Computed values

DFT (r2SCAN) run on orthorhombic Zn3Cu2PdScHf2 in No. 38 (remark: doubtful: it includes the strain energy of another functional's geometry) finished: energy of mixing from Hf3PdCu2Zn3 and Sc3PdCu2Zn3 in the P-62m structure = 1.906 meV/atom